First-principles data

[r2SCAN] Cd2HgTe3 [P3m1], neutral Cd vacancy (site 4 of 4), 36-atom cell: mean outward shift of the defect site's first shell of neighbours = -0.210 Å, largest shift of a host atom = 0.243 Å
[optPBE-vdW] Ta6Mo5Co [Immm], (001) surface, 6.7 Å film (remark: doubtful: it includes the strain energy of another functional's geometry): surface energy = 2.92 J/m2